Computed values

When the etch step (*O)3Ti(OH) + HF(g) + H2O(g) → (*O)3TiF + H2O(g) + H2O(g) (HF replacing OH, with H2O as the proton's relay; Ti in place of the reacting Si atom) on α-cristobalite SiO2(101) surface with 4.9 single silanols/nm² (simulation cell of 1.63 nm²) is calculated with rev-vdW-DF2//r²SCAN+rVV10 (remark: not checked against measurements; a lower adsorbed state, with the proton already passed, may exist), the energy of co-adsorption of both molecules prior to reaction (exothermic negative) is -1.39 eV.

When anatase TiO2:Al (4 Al replacing Ti, 2 O vacancies, 8-formula-unit cell) (lowest-energy configuration found, relaxed to zero stress, space group P1, parent anatase axes with a ≤ b, single domain at 0 K and constant strain) is calculated with DFT (LDA) (remark: the same calculation in r2SCAN+rVV10 missed its lab check; the anatase cell is probably only metastable; the anatase cell is partly reconstructed), the minimum eigenvalue of the total (electronic + ionic) dielectric tensor is 10.6, the middle eigenvalue of the static dielectric tensor is 15.2 and the maximum static dielectric eigenvalue ε_max is 18.3.

When H at an interstitial site in a-In2O3 (structure 4, 180 atoms per cell, EF = EC, μ = ½E(H2)) is calculated with HSE06 (relaxed in HSE06) (remark: a learned potential made the glass; not checked against measurements), the formation energy of the most favorable site in the +1 charge state is -1.68 eV and the minimum E_form over sites (q = -1, non-hydride structures omitted at q = -1) is 0.60 eV.

When one W atom on suspended single-layer 1H-TaS2 with two vertically aligned S vacancies, one per face is calculated with r²SCAN+rVV10 on rev-vdW-DF2 geometries (remark: this method missed its lab check; noisy, as this method makes the sheet falsely magnetic), the Eb at the lowest-energy site, relative to the free atom (positive = bound) is 6.53 eV, the ETS − E_free atom for penetration through the sheet is -3.95 eV, the ΔE_min (ref. adatom on pristine sheet) is -1.22 eV and the energy difference between the penetration transition state and an adatom on the pristine sheet, positive if the transition state is higher is 1.36 eV.